According to hybrid DFT (HSE06), the Ni_{Mg} defect in B1 MgO (charge +1, spin 1/2, about D4h symmetry, nucleus: Mg with 6 O at 2.07 to 2.31 Å, 4.25 Å from the atom with the most spin, mean of 4 alike) has a magnesium-25 quadrupole coupling constant eQV_zz/h of 6.89 MHz, an asymmetry parameter of the electric-field-gradient (EFG) tensor of 0.01 and a N↑ − N↓ in the atom's Voronoi cell of 0.001 electrons.